Simulation summary

r²SCAN run on YLuNi8Cd2 in P-4m2, No. 115 finished: volume per atom = 13.9 Å3/atom
AM05 run on Sn3P4 in R-3m, No. 166, (11-20) surface, 8.2 Å film finished: vacuum work function = 4.59 eV
GGA-PBEsol run on Sr2Sc2O5 in C2/m, No. 12, (010) surface, 6.2 Å film finished: ionization energy = 4.19 eV
HSE06 run on MgAgSb in I-4c2, Ge substituting for Sb, 1 in 8 finished: N(E) within ~0.4 eV of E_F = 0.176 states/eV per atom
HSE12s run on ZrCo2Al in Fm-3m, No. 225, (110) surface, 10.6 Å film finished: magnetization M = 0.63 μ_B/atom
mBEEF run on La2YSnN in P2/m, No. 10, Sc substitutional on Y, 1 in 6 finished: N(E) within ~0.4 eV of E_F = 0.731 states/eV per atom
GGA-PBEsol run on CrRh5 in Cmmm, No. 65, (010) surface, 11.2 Å film finished: surface formation energy = 2.62 J/m^2
HSE06 run on MgCuInTe3 in Cm, (010) surface, 8.9 Å film finished: computed electronic band gap = 2.09 eV